First-principles data

[PBEsol] SnPtSe2S2, sheet: alloy formation energy referenced to the corresponding SnPtS4 and SnPtSe4 sheets = 18.83 meV atom⁻¹
[MACE-MPA-0 (machine-learned potential)] PtSnSeS3, two-dimensional crystal: alloy formation energy referenced to the corresponding SnPtS4 and SnPtSe4 sheets = 9.927 meV atom⁻¹